Calculated properties

O at the Σ5 (001) twist grain boundary in fcc Ir (substituting for Ir, 1.35 solute atoms per nm²) was studied in r²SCAN + Landauer transport (remark: this method missed its lab check on pure metals' clean boundaries; may not be converged), where its specific resistance added to the clean boundary's equals 0.075 fΩ m², its specific resistance equals 0.679 fΩ m², its mean electron reflection probability equals 57.9 % and its Landauer conductance per area equals 0.8533 ×10¹⁵ S/m². Within r²SCAN + Landauer transport, S at the Σ5 (310)[001] symmetric tilt grain boundary in bcc W (interstitial, 1.26 solute atoms per nm²) (remark: this method missed its lab check on pure metals' clean boundaries; may not be converged) is found to have a specific resistance added to the clean boundary's of 0.090 fΩ m², a specific resistance of 1.22 fΩ m², a mean electron reflection probability of 51.5 % and a Landauer conductance per area of 0.4222 ×10¹⁵ S/m². Within PBEsol + Landauer transport, magnesium at a Σ7 (0001) twist boundary in hexagonal close-packed ruthenium (substituted for Ru, areal solute concentration 2.26 atoms/nm²) (remark: the same calculation in r2SCAN missed its lab check on pure metals' clean boundaries; may not be converged) is found to have a specific resistance added to the clean boundary's of 0.204 fΩ m², a specific resistance of 0.829 fΩ m², a mean electron reflection probability of 58.2 % and a Landauer conductance per area of 0.7016 ×10¹⁵ S/m². Mg at the Σ7 (321)[-111] symmetric tilt grain boundary in bcc Mo (substituting for Mo, 1.08 solute atoms per nm²) was studied in LAK + Landauer transport (remark: the same calculation in r2SCAN missed its lab check on pure metals' clean boundaries; may not be converged), where its specific resistance added to the clean boundary's equals 0.094 fΩ m², its specific resistance equals 0.895 fΩ m², its mean electron reflection probability equals 50.6 % and its Landauer conductance per area equals 0.5656 ×10¹⁵ S/m².